Simulation summary

compound	symmetry	system	measured	method	remark	result
TiRhSi	P63/mmc	-	-	PBEsol	-	ρλ figure of merit for basal-plane transport 14.38 10⁻¹⁶ Ω m²; c-axis resistivity scaling figure of merit (ρ$_{0λ}$) 4.154 10⁻¹⁶ Ω m²; VRH Poisson's ratio 0.357; speed of sound (longitudinal, polycrystalline) 6.348 km s⁻¹; polycrystalline shear wave velocity 2.992 km s⁻¹; Debye temperature from elastic constants 418.7 K
GeLi$_{2}$S$_{4}$Si	Fmm2, orthorhombic	-	-	HISS+SOC	-	calculated E$_{g}$ 2.46 eV
Co$_{4}$Cu$_{5}$	I4/mmm, tetragonal	-	-	EAM (force field)	-	volume per atom 11.5 Å³/atom
Br$_{2}$CY$_{2}$	R-3m, rhombohedral	+3.6% shear deformation between [11-20] and [0001]	-	BEEF-vdW	without LO-TO splitting	highest Γ-point phonon frequency 492 cm^-1
alpha-tin monoselenide	Pnma, orthorhombic	uniaxial strain ∥ [100]: +1.6%	unstrained SnSe (Pnma): smallest direct gap = 1.3 eV (bulk)	GW (G₀W₀@r2SCAN)	-	calculated minimum vertical band gap 1.409 eV
AgCuGa$_{2}$	I4/mmm, tetragonal	-	-	r²SCAN	-	volume per atom 15.3 Å³/atom
CF$_{2}$Sc$_{2}$	P-3m1, trigonal	-	-	rVV10	-	compression modulus 81 GPa
Pd$_{4}$Se	P-42$_{1}$c, tetragonal	ε$_{biax}$ = -3% in the (001) plane	-	PBEsol	without LO-TO splitting	highest Γ-point phonon frequency 243 cm^-1